Within r2SCAN+rVV10//rev-vdW-DF2, Mo((CH3)3CN)2(N(CH3)2)2* dissociating to Mo((CH3)3CN)(N(CH3)2)2* + (CH3)3CN* on Mo(321) with θ(O) = 7.8 nm⁻² (surface cell area 1.67 nm²) (remark: the same calculation in rev-vdW-DF2 missed its lab check on clean surfaces' barriers; the clean surface's value is doubtful) is found to have a transition-state energy relative to that on the clean surface, both referenced to the gas phase of 2.51 eV.